DFT results

r2SCAN+D3(BJ)-ATM predicts that Sr5ZnO6 (space group C2/m) has a formation energy of -2.7 eV/atom.